Computed values

We ran LAK on r2SCAN geometries on an O atom (bonded to 1 In, 1 Ga and 1 Zn at 1.83 to 2.10 Å) in amorphous InGaZnO4 with a low mass density of 4.75 g cm⁻³ (undefected host, quenched structure no. 4) (remark: such values missed their lab check; a learned potential made the glass) and found that its electric quadrupole coupling constant C_Q of the O-17 nucleus is 5.08 MHz.